First-principles data

[r2SCAN on HSE06 geometries] quartz (SiO2) (space group P3221, No. 154), Ge–vacancy complex (Ge_Si–V_O), charge +1, spin 1/2, about C1 symmetry, nucleus: Ge with 3 O at 1.75 Å, part of the defect and with the most spin (remark: this charge is never the stable one): quadrupole coupling eQVzz/h of ⁷³Ge = 15.5 MHz, net spin on the atom (in its Voronoi cell) = 0.631 electrons
[LAK on r2SCAN geometries] InGaZnO4 in a low-density amorphous state at 5.53 g/cm³, In atom (with a share of the trapped electrons; neighbours O at 2.12, 2.26, 2.29 and 2.48 Å; nearest metal In at 2.89 Å; 1.85 Å from the defect) at an O vacancy (charge 0; the missing O was bonded to 2 In and 1 Ga; nearest metals In at 1.9 Å, In at 2.0 Å, Ga at 2.9 Å, Zn at 3.9 Å and Zn at 4.0 Å) (remark: such values missed their lab check, which had only other elements; a learned potential made the glass; the sign means little, as η is near 1): quadrupole coupling C_Q of ¹¹⁵In = 311 MHz, field-gradient asymmetry η = 0.96